Simulation summary

## the gas-phase reaction GeF4 → GeF3 + F
CCSD(T)//PBE0-D3(BJ) results
bond dissociation enthalpy at 298 K: 526.0 kJ/mol

## amorphous WO3 with 4.1 OH per nm² (a model of tungsten's native oxide), reaction O-H* + MoO2Cl2 → O-MoO2Cl* + HCl at a full inhibitor layer of bis(dimethylamino)dimethylsilane (bound by SiMe2(NMe2)2 + 2 H* → SiC4H13N* + C2H7N; 2.0 per nm²), less one molecule per cell,, 1.46 nm² cell, gas at 10 Pa
transition-state theory on HSE06-D3(BJ)//r2SCAN+rVV10 results
remark: not checked against measurements; one patch of a glass that a learned potential made; with estimated vibrations
E$_{a}$ for desorption of the gaseous product (Arrhenius, 400 °C): 0.56 eV
decadic logarithm of the rate constant for release of the gaseous product from the surface in s⁻¹ at 400 °C: 11.6

## polar orthorhombic (Pca21) Hf$_{0.5}$Zr$_{0.5}$O$_{2}$ with Mg on 3.12% of the cation sites and compensating vacancies on 1.56% of the O sites, ε = -1% (biaxial), (111) film, Zr$_{16}$Hf$_{15}$MgO$_{63}$ SQS supercell, uniform P reversal, oxygen moving across the cation planes via a Pbcm structure
r2SCAN meta-GGA results
remark: not checked against measurements
polarization switching barrier: 150.6 meV per formula unit
energy of the switched state referenced to the as-built state, dopants staying on the same sites: 1.4 meV per formula unit
½ΔP on switching, c-axis component: 66.6 μC/cm²

## amorphous Al$_{2}$O$_{3}$ surface with an OH density of 7.2 nm⁻², reaction [C5H7O2]* + Ru(EtCp)2 → EtCp* + [C5H7O2]Ru(EtCp)* (Ru(EtCp)2 = bis(ethylcyclopentadienyl)ruthenium) at a full inhibitor layer of acetylacetone (enol) (bound by Hacac + OH* → C5H7O2* + H2O; 3.6 per nm²), 1.11 nm² surface unit cell, gas-phase pressure of 10 Pa
transition-state theory on optB88-vdW//r2SCAN+rVV10 results
remark: not checked against measurements; a surface atom is drawn up, over an unknown barrier; crowded by its periodic images; from a constrained structure, not a true saddle; one patch of a glass that a learned potential made; the slab has a lower form; with estimated vibrations
activation energy for reaction out of the adsorbed state from the Arrhenius equation at 250 °C: 3.99 eV
log10 of the forward rate constant from the adsorbed state (s⁻¹) at 250 °C: -26.6

## SiH$_{4}$(ads) on bare α-phase MoO$_{3}$(010), non-dissociative adsorption, θ = 0.77 nm⁻²
RPBE-D3//r2SCAN+rVV10 results
remark: not checked against measurements; at best metastable, as a reacted form is lower in r2SCAN+rVV10
binding energy to the surface (negative if bound): -0.17 eV

## dried amorphous SiO2, with strained, exposed Si and 1.4 free OH per nm², Br atom (bonded to Hf; one of 4 alike) of intact adsorbed HfBr4, coverage 0.69 per nm²
r2SCAN ΔSCF on r2SCAN+rVV10 geometries results
remark: its lab check passed, but had no case like this; one small patch, and a learned potential made the glass; the surface is metastable, as it has a lower form; at best metastable, as a reacted form is lower
Br 3d5/2 core ionization energy (relative to the vacuum level of the surface with no adsorbate, calibrated using one experimental peak): 75.12 eV

## clean RuAl(110) surface, surface Ru atom (bonded to 6 Al and 4 Ru, and to Cl of the adsorbate; level with the adsorbate-free surface's top heavy atom; one of 2 alike) beside reacted ClF3 (split into Cl (on Al and Ru), F (on Al and Ru) and 2 × F (on Al)), surface coverage 1.00 nm⁻²
PBEsol ΔSCF on r2SCAN+rVV10 geometries results
remark: its lab check passed, but had no case like this; other products may be lower
Ru 3d5/2 BE shift from the substrate signal: -0.11 eV

## Cu(111) (clean surface), I atom (bonded to Hf, and to Cu of the surface; one of 2 alike) of intact adsorbed HfI4, surface coverage 1.14 nm⁻²
r2SCAN ΔSCF on r2SCAN+rVV10 geometries results
remark: its lab check passed, but had no case like this
binding energy E$_{b}$ of the iodine 3d5/2 level with respect to the Fermi energy after calibration to one experimental line: 619.67 eV

## rutile GeO2 in P42/mnm, Sn on Ge's site, neutral, 1e20 defects/cm³
r2SCAN + T-matrix and Boltzmann transport results
remark: this method missed its lab check
mean phonon relaxation rate due to defect scattering at 1.5 THz: 0.18 ns⁻¹
mean phonon relaxation rate due to defect scattering at 2 THz: 0.60 ns⁻¹
mean phonon relaxation rate due to defect scattering at 3 THz: 5.8 ns⁻¹
mean phonon relaxation rate due to defect scattering at 4 THz: 73 ns⁻¹
mean phonon relaxation rate due to defect scattering at 6 THz: 40 ns⁻¹
mean phonon relaxation rate due to defect scattering at 8 THz: 39 ns⁻¹

## diamond cubic silicon, Ge$_\text{Si}$–Cl$_\text{i}$ pair, charge +1, atom: Ge with 4 Si at 2.36 to 2.41 Å, part of the defect
HSE06 ΔSCF on r2SCAN geometries results
remark: such values missed their lab check; one k-point can split like atoms by about 0.3 eV
ΔE$_{B}$(Ge 2p) relative to Ge_Si (q = 0): 0.33 eV

## unmodified ruthenium (0001), ordered monolayer of the phosphonic acid C6H7O3P (R-PO(OH)2 → RPO3* + H2, R = phenyl), coverage 4.54 molecules nm⁻², 2 per surface cell
rev-vdW-DF2 results
average number of bonds to the surface: 3 per molecule
bond length ⟨r(O_mol–Ru_surf)⟩: 2.04 angstrom

## an O vacancy near the interface of SiO2 on Si(111), 1.0 Å into the amorphous SiO2 from interface 2, at a site bonded to 2 Si
TASK results
remark: one site in one model; shallow levels aren't counted
defect charge stable across the Si bandgap: 0.00 e

## decomposition of adsorbed Ir(CH$_{3}$C(CH$_{2}$)CH$_{3}$)F$_{5}$ to adsorbed IrF$_{5}$ and CH$_{3}$C(CH$_{2}$)CH$_{3}$ species on the Al/Ir-terminated (110) surface of IrAl
rev-vdW-DF2 results
remark: this method missed its lab check; the path may rise further; only an estimate, as no saddle converged
transition-state energy relative to the adsorbed reactant: 0.23 eV

## N dangling bond (backed by two Ga and one Al) with S in place of the N near the interface of Al2O3 on Al0.25Ga0.75N(0001), distance from interface 2 1.3 Å, within Al$_{0.25}$Ga$_{0.75}$N, (000$\bar{1}$) N-face in contact with Al$_{2}$O$_{3}$
HISS results
remark: one site in one model; not checked against measurements
passivation reaction energy (negative if exothermic) exchanging atoms with orthorhombic S8 and N2 molecules (Fermi level at mid-gap of Al0.25Ga0.75N): -1.66 eV

## electron-impact ion-pair formation from gas-phase CoCl$_{2}$ giving CoCl⁺ and Cl⁻
PBE0-D3(BJ)//ωB97X-D3(BJ) results
remark: not checked against measurements
thermodynamic threshold energy at 0 K: 9.32 eV

## a free-standing (001) film of 4 cation layers cut from polar orthorhombic (Pca21) HfO2, polar axis c, 1×2 cell, with 1 × (O²⁻ added on the positive face and O²⁻ taken off on the negative face) per 52 Å² cell, faces named by its polarization as cut
LDA on r2SCAN+rVV10 geometries results
remark: not checked against measurements; the film left that phase as it relaxed, and what it became depends on the search; rough, as the bare film leaves this phase
surface charge-pair formation energy E$_{f}$ with respect to the clean film (per pair, negative when favoured): -0.705 eV

## amorphous InGaZnO4 (cooled at 270 K/ps), Ga atom (bonded to 4 O; 3.36 Å from the defect) at interstitial H (charge -1; as a hydroxyl; nearest metals Zn at 2.5 Å, In at 2.7 Å, Ga at 2.9 Å, In at 3.0 Å and In at 3.0 Å)
HSE06 on r2SCAN geometries results
remark: such values missed their lab check; a learned potential made the glass; it may ionize in a larger cell; metals trap two of the electrons, and in HSE06 such forms are almost never as stable as charge +1; the sign means little, as η is near 1
NQCC C_Q for Ga-71: -12.2 MHz

## inverse spinel zinc orthostannate in P4$_{1}$22, Bi$_\text{Sn}$
DD-RSH-CAM results
distance between Bi and its nearest neighbor O in the +1 charge state: 2.03 angstrom
off-center distance of the Bi dopant, charge state +1: 0.01 angstrom
distance between Bi and its nearest neighbor O in the -1 charge state: 2.20 angstrom
off-center distance of the Bi dopant, charge state -1: 0.13 angstrom

## reaction Ti(N(CH3)2)2Cl* → Ti(N(CH3)2)Cl* + N(CH3)2* on Al-terminated γ-TiAl(110)
harmonic transition-state theory on RPBE//rev-vdW-DF2 results
remark: may include the slab's own magnetism
log10(k$_{1}$/s⁻¹), forward step, T = 200 °C: 3.7
log10(k$_{1}$/s⁻¹), forward step, T = 300 °C: 5.2
log10(k$_{1}$/s⁻¹), forward step, T = 400 °C: 6.3
log10 k$_{b}$ (s⁻¹ per site, unit coverages) at 300 °C: 5.3

## free pair of neutral potassium and nickel atoms, most stable electronic state found within the spin-unrestricted approach
scalar-relativistic r2SCAN results
S² expectation value at an internuclear distance of 0.2 Å: 3.77
S² expectation value at an internuclear distance of 0.25 Å: 0.75
S² expectation value at an internuclear distance of 0.3 Å: 0.76
S² expectation value at an internuclear distance of 0.35 Å: 0.76
S² expectation value at an internuclear distance of 0.4 Å: 0.76
S² expectation value at an internuclear distance of 0.45 Å: 3.75

## ZrO$_{2}$:Ti (Pca2₁, Ti on 3.12% of cation sites), σ = 0, Zr$_{31}$TiO$_{64}$ SQS (one configuration), monodomain, direction 1 = longest axis, direction 3 = +P defined from the fluorite structure
DFT-LDA results
remark: not checked against measurements
piezoelectric coefficient d$_{33}$: -3.5 pm/V
piezoelectric coefficient d$_{31}$: -1.4 pm/V
piezoelectric coefficient d$_{32}$: -3.0 pm/V
piezoelectric coefficient d$_{15}$: -2.7 pm/V
piezoelectric coefficient d$_{24}$: 9.3 pm/V
piezoelectric strain coefficient d33,f of a laterally clamped film, along c: -4.99 pm/V

## purple gold in Fm$\bar{3}$m, V$_\text{Au}$
DFT (PBEsol) results
remark: the same calculation in r2SCAN missed its lab check on diffusion in compounds
E$_{f}$,eff (300 °C, stoichiometric composition): 1.95 eV

## SiGe:N (F-43m, N_N = 7.3×10²⁰ cm⁻³, 3.12% of Si sites), ordered alloy, periodically repeated neutral dopants, lattice constants fixed at the undoped r2SCAN values, no SOC
LAK on r2SCAN geometries results
remark: not checked against measurements; one dopant per cell can't show mixed charge states
ratio of free-carrier concentration in the host bands to dopant concentration: 0.00

## aqueous cleavage of the Sn-O bond of Sn(OH)3-OSn(OH)2CH3 (a cluster model of a tin-oxo resist) by HF with H3O⁺, pathway with the new ligand coordinating to the metal first, 3 additional explicit waters, preformed etchant complex at 1 mol/L
ωB97M-V/C-PCM//B3LYP-D4 results
remark: this method missed its lab check; the change with temperature is unreliable; the metal has fewer neighbors than in many solids, so may react far more easily than its film; the metal may hold too few waters; ωB97M-V's barriers on metals are below measured ones; forms with a further bridge, which can be much lower, were left out
per-bond log10 TST rate (rate in s⁻¹) for 1 M preassociated etchant at T = 80 °C: 7.3

## β-Si3N4 in P63/m, N on Si's site, net spin 1 μB at charge +2 and 0 μB at charge +1
DD-r2SCAN results
trap level E$_{t}$ − E$_{v}$ (2+/+): 1.05 eV
trap depth E$_{c}$ − E$_{t}$ (2+/+): 5.90 eV

## unmodified gold (111), ordered monolayer of the thiol C4H10S (R-SH → RS* + ½ H2, R = butyl)
rev-vdW-DF2 results
remark: this kind of calculation missed its lab check; without the metal adatoms that real thiolates bind; without the herringbone reconstruction
SAM packing density with the lowest energy per adsorbate (3.92 vs 4.58 vs 5.49): 4.58 molecules/nm²

## gas-phase reaction e + CHCl$_{2}$I → CHCl$_{2}$ + I⁺ + 2e
B2GP-PLYP-D3(BJ)//ωB97X-D3(BJ) results
remark: this method's mean absolute error is over its lab check's limit
thermodynamic threshold energy at 0 K: 12.10 eV

## GaHf in Pbcm, r²SCAN geometry, cell setting with c < b < a
DFT (PBEsol) results
ρ₀λ product along a (constant mean free path approximation): 66.4 ×10⁻¹⁶ Ω m²
b-axis ρ₀λ figure of merit in the constant-mean-free-path approximation: 32.9 ×10⁻¹⁶ Ω m²
resistivity–mean free path product for transport along c, constant-λ approximation: 17.0 ×10⁻¹⁶ Ω m²
resistivity × mean free path (constant MFP, based on direction-averaged conductivity): 28.7 ×10⁻¹⁶ Ω m²

## gaseous GeOF2, name: difluorooxogermanium
binary-encounter-Bethe (BEB) theory on Hartree-Fock orbitals with an ωB97M-V threshold results
remark: not checked against measurements
Maxwellian electron-impact ionization rate coefficient at T$_{e}$ = 2 eV: 3.7e-17 m³/s
Maxwellian electron-impact ionization rate coefficient at T$_{e}$ = 3 eV: 4.3e-16 m³/s
Maxwellian electron-impact ionization rate coefficient at T$_{e}$ = 5 eV: 3.9e-15 m³/s
Maxwellian electron-impact ionization rate coefficient at T$_{e}$ = 10 eV: 2.7e-14 m³/s

## Al(C$_{2}$H$_{5}$)$_{3}$ on Al/Rh-terminated RhAl(110)
r2SCAN+rVV10//rev-vdW-DF2 results
remark: the same calculation in rev-vdW-DF2 missed its lab check on binding energies
harmonic-oscillator adsorption free energy at 10 Pa, 200 °C: -0.52 eV
harmonic-oscillator adsorption free energy at 10 Pa, 300 °C: -0.21 eV
harmonic-oscillator adsorption free energy at 10 Pa, 400 °C: 0.09 eV

## Al$_{3}$Ni$_{2}$ in P$\bar{3}$m1, one O atom captured by the Ni monovacancy, nearest neighbors of O: 4 Al
r2SCAN meta-GGA results
remark: not checked against measurements
binding energy of interstitial oxygen to the vacancy excluding ZPE (positive for attraction): 1.11 eV
E$_{b}$ of interstitial O to the vacancy (with ZPE, E$_{b}$ > 0 for attraction): 1.12 eV

## the reaction Zn(C2H5)2F* + WF5* → W(C2H5)F5* + Zn(C2H5)F* on W(110)
harmonic transition-state theory on RPBE//rev-vdW-DF2 results
remark: an adsorbate has partly split; a reactant or product has no intact minimum; further bonds break past the saddle
log10(k$_{f}$/s⁻¹) at 200 °C, per site at unit coverages: -1.2
log10(k$_{f}$/s⁻¹) at 300 °C, per site at unit coverages: 1.2
log10(k$_{f}$/s⁻¹) at 400 °C, per site at unit coverages: 2.9